With BKS (force field), we obtain for fluorite-type SiO$_{2}$ (Fm$\bar{3}$m) an energy relative to the P3221 phase of 806.5 meV/atom.
Calculations on LaYTa$_{2}$S$_{8}$ (Cm) with r2SCAN+rVV10 yield a V/N of 23.2 Å3/atom.
With SevenNet-l3i5 (machine-learned potential), we obtain for CdTiO3 (Pnma) an energy relative to the Imma phase of -5.84 meV/atom.
Calculations on HfZrO$_{4}$ (Cmmm) with DFT-PBE yield a V/N of 12.8 Å3/atom.
With AM05, we obtain for Cd$_{2}$Mg$_{2}$S$_{3}$Te (Pmmm) (pressure: 8 GPa) a V/N of 19.2 Å3/atom.
With DFT-PBEsol, we obtain for Ga5AlSb6 (P3m1) a V/N of 28.7 Å3/atom.
Calculations on MgGeN2 (R-3m) with PET-OMat-S+D3(BJ) (machine-learned potential) yield a wavenumber of the lowest-lying optical phonon at the Brillouin zone centre (negative if imaginary) of 215.5 cm⁻¹.
Calculations on a sheet of InSbSeTe2 (-0.5% biaxial strain in its plane) with LAK (remark: doubtful) yield a conduction band minimum below the vacuum level of 4.71 eV.
With DFT-PBE, we obtain for Zn4Se3Te (P3m1) an E$_{f}$ of -0.63 eV atom⁻¹.
With DFT-PBE, we obtain for Na$_{2}$TaNbO$_{6}$ (R3) (remark: doubtful) a direction-averaged hole mass m$_{h}$ (harmonic mean) of 3.323 m0.
Calculations on B$_{6}$N$_{5}$P (R32) with HSE06@PBE yield a computed E$_{g}$ (direct) of 2.794 eV.
Calculations on LaYAl$_{2}$O$_{6}$ (Imm2) with PBE0@PBE yield a computed energy band gap of 6.80 eV.
Calculations on MgTaNbO6 (P-421m) (+3% biaxial strain in the (100) plane) with DFT-PBEsol yield a V/N of 11.7 Å3/atom.
Calculations on zinc-blende BP (F-43m) (-1% uniaxial strain along [110]) with GW (G₀W₀@PBEsol) yield a computed energy band gap of 1.81 eV. As measured, unstrained BP (adamantine, F-43m) has a band gap of 2.0 eV (300 K).
Calculations on TiO (P6$_{3}$/mmc) with DFT-PBEsol yield a Fermi-surface average of v$_{F}$ of 2.005 10⁵ m/s and an energy relative to the C2/m phase of 68.46 meV/atom.
Calculations on Zr2Rh4AlSb (R-3m) (+1% biaxial strain in the (0001) plane) with DFT (r2SCAN) yield a V/N of 16.7 Å3/atom.
Calculations on PbB$_{2}$SiO$_{6}$ (R$\bar{3}$) with SevenNet-0 (machine-learned potential) yield a V/N of 10.7 Å3/atom.
Calculations on Li$_{2}$Cu$_{2}$NCl (Immm) (under biaxial strain of +1.5% in the (010) plane, other dimensions fixed) with DFT (r2SCAN) yield a strain energy of 1.638 meV/atom and an average in-plane stress (tensile positive) of 1.036 GPa.
With DFT-PBEsol, we obtain for B4 MgSe (remark: without LO-TO splitting) an ω$_{max}$(Γ) of 289 cm⁻¹.
Calculations on demicheleite-(Br) (BiSBr) ((100) biaxial strain, ε = -3%) with PET-OMAD-S+D3(BJ) (machine-learned potential) yield a strain energy of 11.24 meV/atom and an average in-plane stress (tensile positive) of -2.623 GPa.
Calculations on CsLaMoO$_{5}$ (P4/nmm) with DFT-PBE yield an electron effective mass m* of 9.18 m0.
With DFT-PBE, we obtain for TaMo$_{3}$C$_{4}$ (Pm$\bar{3}$m) a wavenumber of the lowest-lying optical phonon at the Brillouin zone centre (negative if imaginary) of -78.46 cm⁻¹.
Calculations on Ge5S3Se2 (Imm2) with MACE-MPA-0 (machine-learned potential) yield a wavenumber of the lowest-lying optical phonon at the Brillouin zone centre (negative if imaginary) of -43.14 cm⁻¹.
With DFT (r2SCAN), we obtain for HfPt$_{3}$Si$_{4}$ (Pm) a minimum distance from Si to its nearest neighbors of 2.416 Å and a longest center-to-vertex distance in the Si coordination polyhedron of 2.853 Å.